Simulation summary

## PtSeS in P21/c
PBEsol results
mean distance from Pt to its 4 nearest neighbours: 2.368 Å